{"formula": "monoclinic Be3Cl5H", "sg": "Cc", "xc": "HSE06", "calculated E_gap [eV]": 7.90}
{"formula": "triclinic As4OsSi4", "sg": "P1", "xc": "r2SCAN", "calculated E_gap [eV]": 1.53}
{"formula": "tetragonal B2BeF8", "sg": "I-42d", "xc": "DD-r2SCANH", "calculated E_gap [eV]": 16.29}
{"formula": "monoclinic CsGaTe2", "sg": "C2/c", "xc": "HSE06", "calculated E_gap [eV]": 2.13}
{"formula": "tetragonal Bi4I2Ir", "sg": "I4/m", "xc": "HSE06", "calculated E_gap [eV]": 0.00}
{"formula": "cubic Cs2Se4W", "sg": "Fd-3m", "xc": "HSE06", "calculated E_gap [eV]": 3.09}
{"formula": "orthorhombic Be5S2Se3", "sg": "Cmc21", "xc": "HSE06", "calculated E_gap [eV]": 4.08}
{"formula": "tetragonal AgAuC4Rb2", "sg": "I4/mmm", "xc": "DD-r2SCANH with spin-orbit coupling", "calculated E_gap [eV]": 4.14}